First-principles data

a-In₂O₃-GeO₂-WO₃-Ga₂O₃ (molar ratio 37.1:38.6:18.6:5.7); r²SCAN (remark: a learned potential made the glass); static dielectric constant: 12.3
a-HfO₂-Al₂O₃ (molar ratio 75:25); r2SCAN with HSE06's shift (remark: a learned potential made the glass); calculated Eg (Tauc): 5.60 eV; index of refraction (n) for 633 nm light: 1.982
amorphous Ga70Si30 oxide; r²SCAN (remark: a learned potential made the glass); static dielectric constant: 8.38
a-In₂O₃-ZnO-Ga₂O₃-SiO₂ (molar ratio 52.4:29:8.9:9.7); r²SCAN (remark: a learned potential made the glass); static dielectric constant: 15.6
amorphous Si56Al44 oxynitride with 39% N; r2SCAN with HSE06's shift (remark: a learned potential made the glass); calculated Eg (Tauc): 5.19 eV; index of refraction (n) for 633 nm light: 1.762
a-HfO₂-TiO₂-ZrO₂ (27 mol% TiO₂ and 22 mol% ZrO₂, balance HfO₂); r²SCAN (remark: a learned potential made the glass); static dielectric constant: 22.3
amorphous Zn53Al24In23 oxide; r²SCAN (remark: a learned potential made the glass); static dielectric constant: 13.2
a-SiO₀.₇₄N₀.₈₄; r2SCAN with HSE06's shift (remark: a learned potential made the glass); calculated Eg (Tauc): 4.99 eV; index of refraction (n) for 633 nm light: 1.785
a-TiO₂-SrO (molar ratio 54:46); r2SCAN with HSE06's shift (remark: a learned potential made the glass); calculated Eg (Tauc): 4.55 eV; index of refraction (n) for 633 nm light: 2.009
a-La₂O₃-SiO₂-Al₂O₃ (molar ratio 74.1:21.4:4.5); r2SCAN+rVV10 (remark: a learned potential made the glass); density: 5.846 g/cc; tensile modulus: 78.9 GPa; average cation coordination: 6.26; average bond length: 2.390 Å; formation energy per atom: -3.61 eV/atom
a-Si₀.₆₁Y₀.₃₉O₁.₁₆N₀.₄₃; r2SCAN+rVV10 (remark: a learned potential made the glass); density: 3.769 g/cc; tensile modulus: 111 GPa; average cation coordination: 4.97; average bond length: 2.012 Å; formation energy per atom: -2.78 eV/atom
a-ZnO-SiO₂-In₂O₃ (molar ratio 48:35.1:17); r²SCAN (remark: a learned potential made the glass); static dielectric constant: 10.6